DFT results

| Crystal | Space group | measured | Method | Result |
|---|---|---|---|---|
| CeCs2F6K | Fm-3m | - | r2SCAN+U shifted to the HSE06 gap | static refractive index n(0) 1.47; clamped-ion dielectric permittivity ε(∞) 2.17; real part of the complex refractive index at 589 nm 1.48; Abbe coefficient 75; energy at which direct absorption first reaches 1 per micrometre 5.21 eV; theoretical absorption threshold measured from the band-gap energy 1.52 eV |
| Cd2UTcO8 | Cmmm | - | r2SCAN shifted to the HSE06 gap | static refractive index n(0) 2.41; clamped-ion dielectric permittivity ε(∞) 5.83; real part of the complex refractive index at 589 nm 2.67; double refraction at long wavelengths 0.471; birefringence at 589 nm 0.506; energy at which direct absorption first reaches 1 per micrometre 2.06 eV |
| AgCuSe2Sr | C2/m | - | r2SCAN shifted to the HSE06 gap | static refractive index n(0) 2.75; clamped-ion dielectric permittivity ε(∞) 7.54; real part of the complex refractive index at 589 nm 3.01; double refraction at long wavelengths 0.215; birefringence at 589 nm 0.221; energy at which direct absorption first reaches 1 per micrometre 1.36 eV |
| iron trifluoride | Pm-3m | FeF3 (rhombohedral, R-3c): refractive index = 1.54 (single crystal, at 525 nm) | r2SCAN+U shifted to the HSE06 gap | static refractive index n(0) 1.53; clamped-ion dielectric permittivity ε(∞) 2.35; real part of the complex refractive index at 589 nm 1.56; Abbe coefficient 32; energy at which direct absorption first reaches 1 per micrometre 5.58 eV; theoretical absorption threshold measured from the band-gap energy 0.00 eV |